Crystal & Symmetry & System & Functional & Remark & Result \\
\hline
MgIn8 & I4/mmm & - & HSE06 & - & formation energy 0.0 eV/atom \\
Ag$_2$Al$_2$SSe$_3$ & C2 & - & PBEsol & - & hole effective mass m$_h$* harmonically averaged over directions 0.412 mₑ; arithmetic mean of the Voigt and Reuss shear moduli 17.79 GPa; isotropic Young's modulus in the Voigt–Reuss–Hill (VRH) scheme 47.86 GPa; median energy of optical excitations 5.148 eV; Poisson's ratio (Voigt–Reuss–Hill average) 0.345; polycrystalline P-wave velocity 3.939 km s⁻¹ \\
Mg$_3$Rh$_4$Ti & R-3m & - & PBEsol & - & DOS within ~0.2 eV of E$_F$ 0.411 states/eV per atom \\
Ta2Ir6B & Fm-3m & Hf substituting for Ta, 1 in 8 & OFR2 & - & DOS within ~0.4 eV of E$_F$ 0.475 states/eV per atom \\
TaWSi & P-62m & - & PET-OMat-S (machine-learned potential) & - & mean atomic volume 16 Å^3/atom \\
antiperovskite GeOSr$_3$ & Pnma & (1 0 0)-oriented surface, 10.6 Å thick film & HSE06 & - & mean nearest-neighbour distance 2.636 Å; geometric slab thickness excluding atomic radii 9.723 Å; smallest interatomic separation 2.435 Å \\
MoPt$_5$Ta$_2$ & Cmmm & - & r2SCAN & - & mean atomic volume 16 Å^3/atom \\
CaRu$_4$Y$_5$ & P4/mmm & (1 0 1)-oriented surface, 10.0 Å thick film & PBEsol & - & DOS within ~0.2 eV of E$_F$ 0.947 states/eV per atom \\
Ca2VO3 & C2/m & - & optB88-vdW & - & maximum atom-resolved spin moment 2.356 μB \\
NbO$_4$V & Pbcn & (0 1 0)-oriented surface, 11.5 Å thick film & HSE06 & - & magnetic moment per atom 0.3 μB/atom \\
Al$_5$Ni$_4$Rh & P4/mmm & (1 1 0)-oriented surface, 8.2 Å thick film & PBEsol & - & electron work function 4.8 eV \\
CCdN$_2$ & R-3m & Ge incorporated on the N sublattice, 3.85% Ge substitution & r2SCAN & - & lattice constant a 3.603 Å; c lattice constant 14.69 Å; mean dopant–nearest-neighbour distance 1.845 Å; relative change in volume per atom 4.185 % \\
CoPS & Pca2$_1$ & (1 0 0)-oriented surface, 10.7 Å thick film & r2SCAN & - & surface formation energy 1.4 J/m² \\
AsIn$_6$N$_2$P$_3$ & Cm & neutral P monovacancy (site 1 of 2), relative to the pure elements, supercell of 36 atoms & r2SCAN+D3(BJ)-ATM & - & E$_{form}$ 1.9 eV \\
In$_2$Ni & Fm-3m & - & LDA & - & mean atomic volume 18 Å^3/atom \\
Mg2Cd2ZnS3Se2 & Cm & - & HSE06 & - & ΔE$_{mix}$ vs. Cm Cd$_4$ZnS$_3$Se$_2$ and Cm Mg$_4$ZnS$_3$Se$_2$ 2.495 meV per atom \\
F$_5$PdPt & C2/c & Ir incorporated on the Pt sublattice, 1/4 substitution & r2SCAN & doubtful: the cells may be in different spin or electronic states, so their differences needn't come from the stated change & DOS within ~0.4 eV of E$_F$ 0.204 states/eV per atom \\
Cd3ZnSe3Te & Cm & (010) surface, 6.4 Å film & PBEsol & - & valence band maximum below the vacuum level 5.7 eV \\
CaGa$_2$PdSi & C2 & - & MS-PBEl & - & DOS within ~0.4 eV of E$_F$ 0.302 states/eV per atom \\
SiSn & Pmm2 & C incorporated on the Sn sublattice (site 4 of 6), 16.7% C substitution & WC & - & theoretical energy of the lowest unoccupied state relative to the highest occupied state 0.000 eV \\
FePt$_2$W & I4/mmm & - & PBEsol & - & bulk modulus K 289 GPa \\
S$_4$Se$_2$Sn$_3$ & R3 & nanosheet, 1 ML & LDA & - & energy of cleavage 0.3 J/m² \\
AlInP$_2$ & Cm & neutral In monovacancy (site 3 of 3), relative to the pure elements, supercell of 36 atoms & r2SCAN+D3(BJ) & doubtful: it includes the strain energy of another functional's geometry & E$_{form}$ 3.8 eV \\
MgPSr$_3$ & Pm-3m & As incorporated on the P sublattice, 1/8 substitution & r2SCAN+SOC & - & DOS within ~0.4 eV of E$_F$ 0.810 states/eV per atom \\